Calculated properties

PET-OMAD-S (machine-learned potential) predicts that B5N2P3 (Imm2) (+1% biaxial strain in the (010) plane) has a volume of 9 Å³/atom.

PET-OMat-S (machine-learned potential) gives In2GaAs3 (P3m1, #156) (remark: without LO-TO splitting) a top optical phonon of 233 cm-1.

LDA predicts that Ti (Fm-3m) has a bulk modulus of 121 GPa. When Ti (P63/mmc) is measured, the bulk modulus is 105.1 GPa (isothermal).

r2SCAN gives Ba2InVO6 (P4/mmm, #123) a density of states within about 0.2 eV of the Fermi level of 0.091 states/eV per atom.